Simulation summary

compound	system	method	remark	result
adlayer of tmeda on Si-terminated CoSi2(111)	1.49 nm² cell, tmeda: tetramethylethylenediamine	r2SCAN+rVV10//rev-vdW-DF2	not checked against measurements	mean adsorption energy (per adsorbate, negative for favorable adsorption) at a surface density of 0.7 nm⁻² -1.99 eV; mean adsorption energy (per adsorbate, negative for favorable adsorption) at a surface density of 1.3 nm⁻² -1.71 eV; mean adsorption energy (per adsorbate, negative for favorable adsorption) at a surface density of 2.7 nm⁻² -1.38 eV
PF$_{3}$/RuAl(110), Al/Ru-terminated surface	1.01 nm² cell	RPBE//rev-vdW-DF2	not checked against measurements; a forced packing, past saturation	mean adsorption energy (per adsorbate, negative for favorable adsorption) at a surface density of 6.9 nm⁻² -0.12 eV
adlayer of CO on Si-terminated IrSi(011) (axes b < a < c)	1.57 nm² cell	r2SCAN+rVV10//rev-vdW-DF2	not checked against measurements; the surface itself rearranges; at best metastable in rev-vdW-DF2; a forced packing, past saturation	mean adsorption energy (per adsorbate, negative for favorable adsorption) at a surface density of 15.3 nm⁻² -0.48 eV
AlCl adsorbed on Mo(110)	1.12 nm² cell	optB88-vdW//rev-vdW-DF2	not checked against measurements	mean adsorption energy (per adsorbate, negative for favorable adsorption) at a surface density of 0.9 nm⁻² -2.66 eV; mean adsorption energy (per adsorbate, negative for favorable adsorption) at a surface density of 7.1 nm⁻² -2.90 eV; mean adsorption energy (per adsorbate, negative for favorable adsorption) at a surface density of 8.9 nm⁻² -2.90 eV; mean adsorption energy (per adsorbate, negative for favorable adsorption) at a surface density of 10.7 nm⁻² -2.76 eV; mean adsorption energy (per adsorbate, negative for favorable adsorption) at a surface density of 11.6 nm⁻² -2.48 eV; mean adsorption energy (per adsorbate, negative for favorable adsorption) at a surface density of 12.5 nm⁻² -2.27 eV
adlayer of iPr-dad on Al/Ni-terminated NiAl(110)	1.64 nm² cell, iPr-dad: 1,4-diisopropyl-1,4-diazabutadiene	rev-vdW-DF2	not checked against measurements	mean adsorption energy (per adsorbate, negative for favorable adsorption) at a surface density of 0.6 nm⁻² -2.15 eV; mean adsorption energy (per adsorbate, negative for favorable adsorption) at a surface density of 1.2 nm⁻² -2.12 eV; mean adsorption energy (per adsorbate, negative for favorable adsorption) at a surface density of 1.8 nm⁻² -1.98 eV; mean adsorption energy (per adsorbate, negative for favorable adsorption) at a surface density of 2.4 nm⁻² -1.31 eV
CH$_{3}$ adsorbed on Pt(111)	1.29 nm² cell	RPBE//rev-vdW-DF2	-	mean adsorption energy (per adsorbate, negative for favorable adsorption) at a surface density of 0.8 nm⁻² -1.75 eV; mean adsorption energy (per adsorbate, negative for favorable adsorption) at a surface density of 3.1 nm⁻² -1.73 eV; mean adsorption energy (per adsorbate, negative for favorable adsorption) at a surface density of 4.7 nm⁻² -1.68 eV; mean adsorption energy (per adsorbate, negative for favorable adsorption) at a surface density of 6.2 nm⁻² -1.60 eV; mean adsorption energy (per adsorbate, negative for favorable adsorption) at a surface density of 7.8 nm⁻² -1.46 eV; mean adsorption energy (per adsorbate, negative for favorable adsorption) at a surface density of 9.3 nm⁻² -1.27 eV
Si-terminated hexagonal MoSi$_{2}$(10$\bar{1}$1) with an adsorbed layer of CO	1.07 nm² cell	RPBE//rev-vdW-DF2	not checked against measurements	mean adsorption energy (per adsorbate, negative for favorable adsorption) at a surface density of 0.9 nm⁻² -0.96 eV; mean adsorption energy (per adsorbate, negative for favorable adsorption) at a surface density of 3.7 nm⁻² -0.72 eV; mean adsorption energy (per adsorbate, negative for favorable adsorption) at a surface density of 5.6 nm⁻² -0.57 eV; mean adsorption energy (per adsorbate, negative for favorable adsorption) at a surface density of 7.5 nm⁻² -0.45 eV; mean adsorption energy (per adsorbate, negative for favorable adsorption) at a surface density of 9.4 nm⁻² -0.31 eV
CH$_{3}$ adsorbed on Ir(211)	1.09 nm² cell	r2SCAN+rVV10//rev-vdW-DF2	the surface itself rearranges; at best metastable in rev-vdW-DF2; a forced packing, past saturation	mean adsorption energy (per adsorbate, negative for favorable adsorption) at a surface density of 13.7 nm⁻² -1.42 eV
C$_{6}$H$_{6}$ adsorbed on Ru(10$\bar{1}$5)	1.35 nm² cell	optB88-vdW//rev-vdW-DF2	not checked against measurements	mean adsorption energy (per adsorbate, negative for favorable adsorption) at a surface density of 0.7 nm⁻² -2.37 eV; mean adsorption energy (per adsorbate, negative for favorable adsorption) at a surface density of 1.5 nm⁻² -2.34 eV; mean adsorption energy (per adsorbate, negative for favorable adsorption) at a surface density of 2.2 nm⁻² -2.10 eV; mean adsorption energy (per adsorbate, negative for favorable adsorption) at a surface density of 3.0 nm⁻² -1.94 eV
an adlayer of NO on Si-terminated TiSi(210) (axes b < c < a)	0.97 nm² cell	rev-vdW-DF2	not checked against measurements; the surface itself rearranges; at best metastable in rev-vdW-DF2	mean adsorption energy (per adsorbate, negative for favorable adsorption) at a surface density of 12.3 nm⁻² -2.17 eV
CO/Al$_{3}$Ti(110) adlayer system with Al termination	1.4 nm² cell	RPBE//rev-vdW-DF2	not checked against measurements; the surface itself rearranges; at best metastable in rev-vdW-DF2; a forced packing, past saturation	mean adsorption energy (per adsorbate, negative for favorable adsorption) at a surface density of 15.0 nm⁻² -0.04 eV
NO/Al$_{3}$Ta(110) adlayer system with Al termination	1.4 nm² cell	RPBE//rev-vdW-DF2	not checked against measurements; the surface itself rearranges; at best metastable in rev-vdW-DF2	mean adsorption energy (per adsorbate, negative for favorable adsorption) at a surface density of 5.7 nm⁻² -1.62 eV
adsorbate layer of NH$_{3}$ on Si-terminated C54-type TiSi$_{2}$(111)	1.36 nm² cell	RPBE//rev-vdW-DF2	not checked against measurements; the surface itself rearranges; a forced packing, past saturation	mean adsorption energy (per adsorbate, negative for favorable adsorption) at a surface density of 5.9 nm⁻² 0.44 eV
CO adsorbed on Rh(211)	1.07 nm² cell	RPBE//rev-vdW-DF2	a forced packing, past saturation	mean adsorption energy (per adsorbate, negative for favorable adsorption) at a surface density of 16.9 nm⁻² -0.57 eV
PF$_{3}$ adsorbed on Co(0001)	0.85 nm² cell	rev-vdW-DF2	not checked against measurements; at best metastable in rev-vdW-DF2; a forced packing, past saturation	mean adsorption energy (per adsorbate, negative for favorable adsorption) at a surface density of 7.1 nm⁻² -0.43 eV
CO/IrAl(110), Al/Ir-terminated surface	1.02 nm² cell	optB88-vdW//rev-vdW-DF2	not checked against measurements	mean adsorption energy (per adsorbate, negative for favorable adsorption) at a surface density of 1.0 nm⁻² -2.11 eV; mean adsorption energy (per adsorbate, negative for favorable adsorption) at a surface density of 3.9 nm⁻² -2.03 eV; mean adsorption energy (per adsorbate, negative for favorable adsorption) at a surface density of 5.9 nm⁻² -1.95 eV; mean adsorption energy (per adsorbate, negative for favorable adsorption) at a surface density of 7.8 nm⁻² -1.80 eV; mean adsorption energy (per adsorbate, negative for favorable adsorption) at a surface density of 9.8 nm⁻² -1.50 eV; mean adsorption energy (per adsorbate, negative for favorable adsorption) at a surface density of 11.7 nm⁻² -1.31 eV
AlCl/CoAl(110), Al/Co-terminated surface	0.91 nm² cell	RPBE//rev-vdW-DF2	not checked against measurements; lies above a mixture of thinner and denser layers in rev-vdW-DF2	mean adsorption energy (per adsorbate, negative for favorable adsorption) at a surface density of 2.2 nm⁻² -2.63 eV; mean adsorption energy (per adsorbate, negative for favorable adsorption) at a surface density of 3.3 nm⁻² -2.62 eV; mean adsorption energy (per adsorbate, negative for favorable adsorption) at a surface density of 4.4 nm⁻² -2.63 eV; mean adsorption energy (per adsorbate, negative for favorable adsorption) at a surface density of 5.5 nm⁻² -2.55 eV
an adlayer of NH3 on Si-terminated MnP-type RhSi(011) (axes b < a < c)	1.58 nm² cell	optB88-vdW//rev-vdW-DF2	not checked against measurements; at best metastable in rev-vdW-DF2	mean adsorption energy (per adsorbate, negative for favorable adsorption) at a surface density of 5.1 nm⁻² -0.69 eV
NO adsorbed on Al-terminated θ-CuAl$_{2}$(001)	1.46 nm² cell	r2SCAN+rVV10//rev-vdW-DF2	not checked against measurements; the surface itself rearranges; lies above a mixture of thinner and denser layers in rev-vdW-DF2	mean adsorption energy (per adsorbate, negative for favorable adsorption) at a surface density of 4.1 nm⁻² -3.88 eV
NH$_{3}$/Mo$_{5}$Si$_{3}$(110) adlayer system with Si termination	1.01 nm² cell	optB88-vdW//rev-vdW-DF2	not checked against measurements	mean adsorption energy (per adsorbate, negative for favorable adsorption) at a surface density of 1.0 nm⁻² -0.92 eV; mean adsorption energy (per adsorbate, negative for favorable adsorption) at a surface density of 2.0 nm⁻² -0.87 eV; mean adsorption energy (per adsorbate, negative for favorable adsorption) at a surface density of 3.0 nm⁻² -0.81 eV; mean adsorption energy (per adsorbate, negative for favorable adsorption) at a surface density of 4.0 nm⁻² -0.62 eV; mean adsorption energy (per adsorbate, negative for favorable adsorption) at a surface density of 5.0 nm⁻² -0.46 eV
CH$_{3}$/CoSi(100), Co/Si-terminated surface	1.17 nm² cell	optB88-vdW//rev-vdW-DF2	not checked against measurements	mean adsorption energy (per adsorbate, negative for favorable adsorption) at a surface density of 0.9 nm⁻² -2.23 eV; mean adsorption energy (per adsorbate, negative for favorable adsorption) at a surface density of 3.4 nm⁻² -2.22 eV; mean adsorption energy (per adsorbate, negative for favorable adsorption) at a surface density of 5.1 nm⁻² -2.19 eV; mean adsorption energy (per adsorbate, negative for favorable adsorption) at a surface density of 6.8 nm⁻² -2.09 eV; mean adsorption energy (per adsorbate, negative for favorable adsorption) at a surface density of 8.5 nm⁻² -1.98 eV; mean adsorption energy (per adsorbate, negative for favorable adsorption) at a surface density of 10.2 nm⁻² -1.75 eV